harmonic transition-state theory on optB88-vdW//rev-vdW-DF2 run on dissociation of adsorbed Ru(cyclo[CH2CHCHCHCHCH]) into Ru* and cyclo[CH2CHCHCHCHCH]* on Ru(0001) (remark: the same calculation in rev-vdW-DF2 missed its lab check on barriers; the path may rise further; only an estimate, as no saddle converged) finished: 200 °C forward rate constant, log10(k/s⁻¹) = 3.8, 300 °C forward rate constant, log10(k/s⁻¹) = 5.3, 400 °C forward rate constant, log10(k/s⁻¹) = 6.3, base-10 logarithm of the per-site reverse rate constant in s⁻¹ at 300 °C and unit coverages = 1.3
harmonic transition-state theory on optB88-vdW//rev-vdW-DF2 run on conversion of adsorbed H2O and adsorbed iodine into adsorbed HI and adsorbed OH on Ir(111) (remark: the same calculation in rev-vdW-DF2 missed its lab check on barriers) finished: common logarithm of the rate constant of the forward reaction in s⁻¹ per site, at 200 °C and unit coverages = -7.9, common logarithm of the rate constant of the forward reaction in s⁻¹ per site, at 300 °C and unit coverages = -4.5, common logarithm of the rate constant of the forward reaction in s⁻¹ per site, at 400 °C and unit coverages = -2.0, base-10 logarithm of the per-site reverse rate constant in s⁻¹ at 300 °C and unit coverages = 11.8
harmonic transition-state theory on optB88-vdW//rev-vdW-DF2 run on the reaction MoO2(C2H5)I* → MoO2(C2H4)I* + H* on Mo(110) (remark: the same calculation in rev-vdW-DF2 missed its lab check on barriers) finished: 200 °C forward rate constant, log10(k/s⁻¹) = 6.6, 300 °C forward rate constant, log10(k/s⁻¹) = 7.6, 400 °C forward rate constant, log10(k/s⁻¹) = 8.3, base-10 logarithm of the per-site reverse rate constant in s⁻¹ at 300 °C and unit coverages = 2.8
harmonic transition-state theory on optB88-vdW//rev-vdW-DF2 run on F atom transfer from adsorbed MoF6 to the Si-terminated (112) surface of tetragonal MoSi2, leaving MoF5* (remark: the same calculation in rev-vdW-DF2 missed its lab check on barriers; the saddle is mainly another motion than the bond's breaking) finished: 200 °C forward rate constant, log10(k/s⁻¹) = 9.0, 300 °C forward rate constant, log10(k/s⁻¹) = 9.6, 400 °C forward rate constant, log10(k/s⁻¹) = 10.1, base-10 logarithm of the per-site reverse rate constant in s⁻¹ at 300 °C and unit coverages = 0.6, log10 of the reactive sticking coefficient at 300 °C = 0.0